Computed values

Formula & Symmetry & System & Theory & Result & measured \\
\hline
ScAl$_{4}$Sb$_{2}$P$_{3}$ & P1 & - & PBEsol & formation enthalpy -0.40 eV/atom & - \\
double perovskite LiBa$_{2}$ReO$_{6}$ & - & - & vdW-DF-cx & calculated lowest direct bandgap 1.908 eV & - \\
B1 magnesium selenide & - & -3% biaxial strain in the (001) plane & PET-OMAD-S (machine-learned potential) & atomic volume 19.3 A^3/atom & - \\
TiAlN$_{2}$ & P4/mmm & - & PET-OMAD-S (machine-learned potential) & arithmetic mean of the Voigt and Reuss shear moduli 180.2 GPa; Hill-averaged Young's modulus 427.7 GPa; maximum zone-centre vibrational frequency of the computational cell 626.1 1/cm; AlN–TiN mixing energy (Fm-3m endmembers as reference) 160.2 meV atom⁻¹; Voigt-Reuss-Hill Poisson ratio ν$_{VRH}$ 0.187; polycrystalline longitudinal elastic wave velocity v$_{l}$ 9.921 km s⁻¹ & Ti0.5Al0.5N (alloy): Young's modulus 450 GPa (film, sputtered coating, approximate value, residual stress -1.5 GPa) \\
Ti$_{4}$NbCo$_{5}$ & P4/mmm & at 3 GPa & PBEsol+DMFT & maximum long-time d-shell magnetic moment in the paramagnetic phase 0.602 μ_B; largest instantaneous d-shell moment m$_{inst}$ 1.762 μ_B; ratio of the quasiparticle effective mass to the band mass 1.741 & - \\
LaNi4Sn & Cmmm & - & PBEsol & formation enthalpy -0.38 eV/atom & - \\
Nb$_{2}$Ru & I4/mcm & on the lattice of Nb2Fe & OFR2 & N(E) within ~0.2 eV of E$_{F}$ 0.989 states/eV per atom & - \\
Ta2CuPdAl2 & C2/m & - & SevenNet-l3i5 (machine-learned potential) & lowest optical phonon frequency at Γ (imaginary shown as negative) 70.19 1/cm & - \\
Zr$_{3}$ScAg$_{4}$ & I4mm & - & SOGGA11 & formation enthalpy -0.15 eV/atom & - \\
TiRhCuGa & F-43m & -1.2% biaxial strain in the (111) plane & r2SCAN & lattice parameter a 6.018 Å; density ρ 8.661 g/cm3; mean nearest-neighbour distance 2.587 Å; minimum distance from Ga to its nearest neighbors 2.581 Å; d$_{max}$ from Ga to its first coordination shell 2.678 Å; (111) out-of-plane strain 1.118 % & - \\
Al$_{2}$S$_{2}$Se & Imm2 & - & PBEsol & m$_{h}$* (harmonic average over directions) 0.763 m0; arithmetic mean of the Voigt and Reuss shear moduli 20.67 GPa; Hill-averaged Young's modulus 51.38 GPa; Voigt-Reuss-Hill Poisson ratio ν$_{VRH}$ 0.243; polycrystalline longitudinal elastic wave velocity v$_{l}$ 4.548 km s⁻¹ & - \\
HfTeH$_{2}$ & R3m & - & mBEEF & electron band mass 0.29 m0 & - \\